First-principles data

| Crystal | Case | Theory | Remark | Result |
|---|---|---|---|---|
| bare wurtzite ZnO(10-10) surface | surface Zn atom (bonded to 3 O, and to F of the adsorbate; 0.1 Å above the adsorbate-free surface's top heavy atom; Zn-O 1.96 to 2.09 Å, Zn-adsorbate F 1.90 Å) beside reacted NF3 (split into FN (on O) and 2 × F (on Zn)), surface coverage 0.75 nm⁻² | HSE06 ΔSCF on r²SCAN+rVV10 geometries | its lab check passed, but had no case like this; other products may be lower | Zn 2p3/2 binding energy shift relative to the substrate peak 0.79 eV |
| MgO with a hydroxylated (111) face carrying bridging OH at an areal density of 13.1 nm⁻² | Zn atom (bonded to 2 C, and to O of the surface) of intact adsorbed ZnEt2, surface coverage 1.09 nm⁻² | HSE06 ΔSCF on r²SCAN+rVV10 geometries | not checked against measurements | Zn 2p3/2 CLS relative to Zn with 2 C neighbors in gaseous Zn(C2H5)2 -3.70 eV |
| bare rutile TiO2(110) | Zn atom (in C2H5Zn; bonded to C, and to 2 O of the surface) of the adsorbed product of the step ZnEt2 → ZnEt* + Et*, coverage 0.87 per nm² | PBEsol ΔSCF on r²SCAN+rVV10 geometries | not checked against measurements; the product may have lower forms | Zn 2p3/2 CLS relative to Zn with 2 C neighbors in gaseous Zn(C2H5)2 -0.77 eV |